First-principles data

According to GGA-PBEsol, tetragonal Au$_4$Nb(100) [I4/m, No. 87] (9.6 Å thick film) has a work function of 5.09 eV.
According to AM05, O substituting for N (site 1 of 3) in Mg2TiSiN4 [Pmn21] (1 in 16) has a net spin moment of the cell of 0.901 μB and a largest spin moment on one atom of 0.627 μB.
At the GGA-PBEsol level, corundum-type V$_2$O$_3$(11$\bar{2}$0) [R$\bar{3}$c, No. 167] (9.5 Å thick film) (remark: doubtful) shows a surface energy of 1.60 J/m2.
At the r²SCAN+D3(BJ) level, a neutral vacant S site ($\mathrm{Va_{S}}$) (site 4 of 5) in trigonal Pt$_4$TiS$_{10}$ [P$\bar{3}$m1, No. 164] (supercell of 45 atoms) shows a mean outward shift of the defect site's first shell of neighbours of -0.026 Å and a largest shift of a host atom of 0.111 Å.
According to HISS+SOC, a two-dimensional (2D) nanosheet of monoclinic WNb$_2$S$_4$Se$_2$ [Cm, No. 8] (1L nanosheet) has a theoretical band gap of 0.00 eV.
At the r²SCAN+rVV10 level, the (100) surface of TiCo [Pnma] (7.8 Å film) shows a surface energy of 2.75 J/m2.
At the rMS-RPBEl level, a two-dimensional (2D) nanosheet of trigonal ordered InTe$_{0.5}$Se$_{0.5}$ [P$\bar{3}$m1, No. 164] (1L nanosheet) (remark: doubtful) shows an electron affinity of 3.90 eV.
At the TM level, orthorhombic Cu$_5$Ag$_2$Ni [Pmmm, No. 47] shows a density of states within about 0.4 eV of the Fermi level of 0.445 states/eV per atom.